DFT results

SbTaO₄ (space group No. 65) by PBE => electron effective mass m* 0.41 m_0
CsKMnF4 (space group I4mm) by PBEsol+U => electron effective mass m* 0.47 m_0
LiScF4 (space group R-3m) by PBE (remark: doubtful) => electron effective mass m* 8.27 m_0
ordered Sr₀.₅Ba₀.₅ZrO₃ (space group No. 123) by PBEsol => electron effective mass m* 0.49 m_0
Li₄Ti₂PbSiO₁₀ (space group No. 115) by r2SCAN => electron effective mass m* 1.94 m_0
B₂PN (space group No. 115), (001) in-plane biaxial strain of -0.8% by GFN1-xTB (tight binding) (remark: doubtful) => electron effective mass m* 0.62 m_0
GaAlAsP (space group Cm), +3% uniaxial strain along [100], other dimensions held by LDA (remark: doubtful: the result may owe much to the strain of another method's geometry) => electron effective mass m* 0.11 m_0
LuGa₂AlS₆ (space group No. 146) by r2SCAN+rVV10 => electron effective mass m* 0.41 m_0
BaPSe₃ (space group No. 14), fixed BaPS₃ cell by PBE (remark: doubtful) => electron effective mass m* 0.62 m_0
KGe₂Br₅ (space group No. 140) by PBE (remark: doubtful) => electron effective mass m* 0.39 m_0
AlBN₂ (space group No. 156) by GLLB-SC => electron effective mass m* 0.49 m_0
CsTlCl₃ (space group No. 225), uniaxially strained by -1% along [110] by LDA (remark: doubtful) => electron effective mass m* 0.28 m_0